Calculated properties

Na2HCl (R-3m, #166) was studied in SevenNet-l3i5 (machine-learned potential), where its bulk modulus K equals 23 GPa.

Experiment gives TiO2 (P42/mnm) a smallest direct gap of 3.2 eV (rutile). rutile titania was studied in TPSS, where its computed Eg^dir equals 1.907 eV.

Within DFT (r2SCAN), Li2GeMoO6 (R-3) (at 8 GPa) is found to have a hole effective mass (harmonic mean over directions) of 1.797 mₑ.

Within BLYP, a 2D sheet of SnBiSbTe4 is found to have a computed VBM–CBM gap of 0.74 eV.